DFT results

Within transition-state theory on PBEsol, Mo/Rh(100), single adatom at a close-packed step (remark: the same calculation in r2SCAN+rVV10 missed its lab check on barriers) is found to have a Γ_hop per path for step descent at 25 °C of 4.9e-21 s⁻¹, a Γ_hop per path for step descent at 100 °C of 1.9e-14 s⁻¹, a Γ_hop per path for step descent at 250 °C of 6.1e-07 s⁻¹ and a Γ_hop per path for step descent at 400 °C of 0.0090 s⁻¹.
a single Ru adatom at an A step (with a square microfacet), with In in every third site of its edge, of Ru(0001) was studied in transition-state theory on RPBE with PBEsol's prefactor (remark: the same calculation in r2SCAN+rVV10 missed its lab check on barriers; the adatom is metastable, as it's lower once it enters or rearranges the surface; the added element's arrangement is assumed), where its Γ_hop per path for step descent at 25 °C equals 0.021 s⁻¹, its Γ_hop per path for step descent at 100 °C equals 16 s⁻¹, its Γ_hop per path for step descent at 250 °C equals 31000 s⁻¹ and its Γ_hop per path for step descent at 400 °C equals 2e+06 s⁻¹.
Within transition-state theory on r2SCAN+rVV10, a single Rh adatom at a close-packed step of Cu(100) (remark: this method missed its lab check on barriers; the adatom is metastable, as it's lower once it enters or rearranges the surface) is found to have a Γ_hop per path for step descent at 25 °C of 5.8e-13 s⁻¹, a Γ_hop per path for step descent at 100 °C of 5.9e-08 s⁻¹, a Γ_hop per path for step descent at 250 °C of 0.030 s⁻¹ and a Γ_hop per path for step descent at 400 °C of 44 s⁻¹.
Within transition-state theory on r2SCAN+rVV10, a single Sb adatom at a close-packed step of Mo(110) (remark: this method missed its lab check on barriers; the slab's magnetism may be an artefact) is found to have a Γ_hop per path for step descent at 25 °C of 0.0016 s⁻¹, a Γ_hop per path for step descent at 100 °C of 1.7 s⁻¹, a Γ_hop per path for step descent at 250 °C of 4700 s⁻¹ and a Γ_hop per path for step descent at 400 °C of 380000 s⁻¹.